First-principles data

Q: What does PBEsol give for Hf0.5Zr0.5O2:Lu (Pca2₁, 12.5% cation-site substitution, 3.12% of O sites vacant for charge balance) (stress-free, one quasi-random Hf14Zr14Lu4O62 cell) (remark: not checked against measurements)?
A: The average high-frequency dielectric constant ε_∞ is 5.16.

Task: estimate the LDA result for tetragonal (P42/nmc) HfO2 with Al on 6.25% of the cation sites, Si on 3.12% of the cation sites and compensating vacancies on 1.56% of the O sites (stress-free, one quasi-random Hf29Al2SiO63 cell) (remark: not checked against measurements; the tetragonal cell is distorted, and is tetragonal only on average).
Answer: average high-frequency dielectric constant ε_∞ 4.97

Q: What does LDA give for P42/nmc-phase ZrO2 with 3.12% Al and 3.12% Ga cation substitution, compensated by vacancies on 1.56% of the O sites (stress-free, one quasi-random Zr30AlGaO63 cell) (remark: not checked against measurements)?
A: The average high-frequency dielectric constant ε_∞ is 5.47.

Task: estimate the LDA result for Ge-substituted ZrO2 with the tetragonal P42/nmc structure and an Ge cation fraction of 25% (stress-free, one quasi-random Zr24Ge8O64 cell) (remark: not checked against measurements; the tetragonal cell is distorted, and is tetragonal only on average).
Answer: average high-frequency dielectric constant ε_∞ 5.27

Task: estimate the LDA result for monoclinic (P21/c) HfO2 with Ce on 9.38% of the cation sites (stress-free, one quasi-random Hf29Ce3O64 cell) (remark: not checked against measurements).
Answer: average high-frequency dielectric constant ε_∞ 5.22

Q: What does LDA give for strontium-doped tetragonal Hf0.5Zr0.5O2 (space group P42/nmc) with Sr on 6.25% of its cation sites and compensating vacancies on 3.12% of its O sites (clamped to the polar phase's (111) plane at 0% biaxial strain, in its own lowest orientation, one quasi-random Hf15Zr15Sr2O62 cell) (remark: not checked against measurements; the tetragonal cell is distorted, and is tetragonal only on average)?
A: The average high-frequency dielectric constant ε_∞ is 5.23.

Q: What does LDA give for tetragonal (P42/nmc) ZrO2 with Sm on 12.5% of the cation sites and compensating vacancies on 3.12% of the O sites (stress-free, one quasi-random Zr28Sm4O62 cell) (remark: not checked against measurements; the cell is held, and may deform if free)?
A: The average high-frequency dielectric constant ε_∞ is 5.43.

Task: estimate the r2SCAN result for ZrO2:Ca (6.25 cat%) in the monoclinic P21/c phase with compensating V_O on 3.12% of sites (stress-free, one quasi-random Zr30Ca2O62 cell) (remark: not checked against measurements).
Answer: average high-frequency dielectric constant ε_∞ 4.71

Task: estimate the PBEsol result for the tetragonal polymorph of HfO2 (P42/nmc) (clamped to the polar phase's (101) plane at +3% biaxial strain, in its own lowest orientation) (remark: not checked against measurements; the tetragonal cell is distorted, and is tetragonal only on average).
Answer: average high-frequency dielectric constant ε_∞ 5.08

Task: estimate the LDA result for Sn-substituted Hf0.5Zr0.5O2 with the tetragonal P42/nmc structure and an Sn cation fraction of 6.25% (clamped to the polar phase's (001) plane at -2% biaxial strain, in its own lowest orientation, one quasi-random Hf15Zr15Sn2O64 cell) (remark: not checked against measurements).
Answer: average high-frequency dielectric constant ε_∞ 5.38

Task: estimate the r2SCAN result for tetragonal (P42/nmc) ZrO2 with Al on 12.5% of the cation sites and compensating vacancies on 3.12% of the O sites, with the dopants filling adjacent cation planes in turn, normal to the polar phase's b axis (stress-free, Zr28Al4O62 cell) (remark: not checked against measurements).
Answer: average high-frequency dielectric constant ε_∞ 4.84

Task: estimate the r²SCAN+rVV10 result for aluminum-doped tetragonal ZrO2 (space group P42/nmc) with Al on 6.25% of its cation sites and compensating vacancies on 1.56% of its O sites (clamped to the polar phase's (001) plane at -3% biaxial strain, in its own lowest orientation, one quasi-random Zr30Al2O63 cell) (remark: not checked against measurements).
Answer: average high-frequency dielectric constant ε_∞ 4.96

Task: estimate the PBEsol result for tetragonal ZrO2 in P42/nmc with Ce on 12.5% of cation sites, dopants filling adjacent cation planes in sequence, normal to c of the polar phase (stress-free, Zr28Ce4O64 cell) (remark: not checked against measurements).
Answer: average high-frequency dielectric constant ε_∞ 5.89

Q: What does HSE06 give for (Lu, Ta)-codoped t-HfO2 (P42/nmc) with dopants on 12.5% and 12.5% of cation sites, respectively (stress-free, one quasi-random Hf24Lu4Ta4O64 cell) (remark: not checked against measurements; the tetragonal cell is distorted, and is tetragonal only on average)?
A: The average high-frequency dielectric constant ε_∞ is 4.45.

Task: estimate the LDA result for tetragonal (P42/nmc) ZrO2 with N on 3.12% of the anion sites and compensating vacancies on 1.56% of the O sites (clamped to the polar phase's (001) plane at +2% biaxial strain, in its own lowest orientation, Zr32O61N2 cell) (remark: not checked against measurements; the tetragonal cell is distorted, and is tetragonal only on average).
Answer: average high-frequency dielectric constant ε_∞ 5.33

Q: What does HSE06 give for polar orthorhombic (Pca21) ZrO2 with Sc on 6.25% of the cation sites and Ta on 6.25% of the cation sites (stress-free, one quasi-random Zr28Sc2Ta2O64 cell) (remark: not checked against measurements)?
A: The average high-frequency dielectric constant ε_∞ is 4.70.

Task: estimate the r²SCAN+rVV10 result for polar orthorhombic (Pca21) HfO2 with Tb on 12.5% of the cation sites and compensating vacancies on 3.12% of the O sites (stress-free, one quasi-random Hf28Tb4O62 cell) (remark: not checked against measurements).
Answer: average high-frequency dielectric constant ε_∞ 4.61

Q: What does LDA give for polar orthorhombic (Pca21) ZrO2 with Lu on 6.25% of the cation sites and compensating vacancies on 1.56% of the O sites (stress-free, one quasi-random Zr30Lu2O63 cell) (remark: not checked against measurements)?
A: The average high-frequency dielectric constant ε_∞ is 5.41.

Q: What does HSE06 give for tetragonal (P42/nmc) ZrO2 with Ti on 18.8% of the cation sites (stress-free, one quasi-random Zr26Ti6O64 cell) (remark: not checked against measurements; the tetragonal cell is distorted, and is tetragonal only on average)?
A: The average high-frequency dielectric constant ε_∞ is 4.79.

Q: What does r2SCAN give for (Zn, Mo)-codoped t-ZrO2 (P42/nmc) with dopants on 3.12% and 3.12% of cation sites, respectively (stress-free, one quasi-random Zr30ZnMoO64 cell) (remark: not checked against measurements)?
A: The average high-frequency dielectric constant ε_∞ is 5.11.

Q: What does PBEsol give for monoclinic (P21/c) ZrO2 with La on 6.25% of the cation sites and Nb on 6.25% of the cation sites (stress-free, one quasi-random Zr28La2Nb2O64 cell) (remark: not checked against measurements)?
A: The average high-frequency dielectric constant ε_∞ is 5.40.

Task: estimate the r2SCAN result for Ge-substituted ZrO2 with the tetragonal P42/nmc structure and an Ge cation fraction of 6.25% (clamped to the polar phase's (001) plane at +2% biaxial strain, in its own lowest orientation, one quasi-random Zr30Ge2O64 cell) (remark: not checked against measurements; the tetragonal cell is distorted, and is tetragonal only on average).
Answer: average high-frequency dielectric constant ε_∞ 4.84

Q: What does r2SCAN give for (Y, Ta)-codoped t-HfO2 (P42/nmc) with dopants on 6.25% and 6.25% of cation sites, respectively (clamped to the polar phase's (001) plane at -2% biaxial strain, in its own lowest orientation, one quasi-random Hf28Y2Ta2O64 cell) (remark: not checked against measurements; the tetragonal cell is distorted, and is tetragonal only on average)?
A: The average high-frequency dielectric constant ε_∞ is 4.67.

Task: estimate the LDA result for tetragonal (P42/nmc) ZrO2 with Ge on 9.38% of the cation sites (stress-free, one quasi-random Zr29Ge3O64 cell) (remark: not checked against measurements; the cell is held, and may deform if free).
Answer: average high-frequency dielectric constant ε_∞ 5.49

Q: What does r2SCAN give for tetragonal (P42/nmc) ZrO2 with Ba on 6.25% of the cation sites and compensating vacancies on 3.12% of the O sites (clamped to the polar phase's (001) plane at 0% biaxial strain, in its own lowest orientation, one quasi-random Zr30Ba2O62 cell) (remark: not checked against measurements; the tetragonal cell is distorted, and is tetragonal only on average)?
A: The average high-frequency dielectric constant ε_∞ is 4.99.

Task: estimate the r2SCAN result for praseodymium-doped tetragonal ZrO2 (space group P42/nmc) with Pr on 6.25% of its cation sites and compensating vacancies on 1.56% of its O sites (stress-free, one quasi-random Zr30Pr2O63 cell) (remark: not checked against measurements).
Answer: average high-frequency dielectric constant ε_∞ 5.01

Task: estimate the HSE06 result for polar orthorhombic (Pca21) HfO2 with La on 6.25% of the cation sites and Nb on 6.25% of the cation sites (stress-free, one quasi-random Hf28La2Nb2O64 cell) (remark: not checked against measurements).
Answer: average high-frequency dielectric constant ε_∞ 4.50

Q: What does HSE06 give for polar Pca2₁ ZrO2 with cation-site fractions of 6.25% La and 6.25% Ta (stress-free, one quasi-random Zr28La2Ta2O64 cell) (remark: not checked against measurements)?
A: The average high-frequency dielectric constant ε_∞ is 4.69.

Q: What does LDA give for lead-doped tetragonal Hf0.5Zr0.5O2 (space group P42/nmc) with Pb on 6.25% of its cation sites and compensating vacancies on 3.12% of its O sites (stress-free, one quasi-random Hf15Zr15Pb2O62 cell) (remark: not checked against measurements; the tetragonal cell is distorted, and is tetragonal only on average)?
A: The average high-frequency dielectric constant ε_∞ is 5.43.

Q: What does r2SCAN give for monoclinic (P21/c) Hf0.5Zr0.5O2 with Ga on 6.25% of the cation sites, Sc on 6.25% of the cation sites and compensating vacancies on 3.12% of the O sites (stress-free, one quasi-random Hf14Zr14Ga2Sc2O62 cell) (remark: not checked against measurements)?
A: The average high-frequency dielectric constant ε_∞ is 4.61.

Q: What does r2SCAN give for tetragonal (P42/nmc) Hf0.5Zr0.5O2 with Er on 6.25% of the cation sites and compensating vacancies on 1.56% of the O sites (clamped to the polar phase's (111) plane at 0% biaxial strain, in its own lowest orientation, one quasi-random Hf15Zr15Er2O63 cell) (remark: not checked against measurements)?
A: The average high-frequency dielectric constant ε_∞ is 4.84.

Task: estimate the r²SCAN+rVV10 result for tetragonal (P42/nmc) Hf0.5Zr0.5O2 with Ce on 12.5% of the cation sites (clamped to the polar phase's (111) plane at 0% biaxial strain, in its own lowest orientation, one quasi-random Hf14Zr14Ce4O64 cell) (remark: not checked against measurements; the tetragonal cell is distorted, and is tetragonal only on average).
Answer: average high-frequency dielectric constant ε_∞ 5.20